Simulation summary

When Ti substituting for C in 3C-SiC (q = +2, Ti relaxed into a vacancy–Ti_i-like complex, phonon–electron scattering omitted, n$_{def}$ = 1 × 10^20 cm^-3) is calculated with HSE06 (partly with r2SCAN force constants) + T-matrix and Boltzmann transport (remark: the same calculation in r2SCAN missed its lab check on dopants that give free carriers; the defect's scattering is probably a little low; may not be converged in the phonon mesh; from a small supercell, whose images affect the defect strongly), the reduction of the lattice thermal conductivity at 300 K is 64 % and the added thermal resistivity at 300 K is 3.3 m K/kW.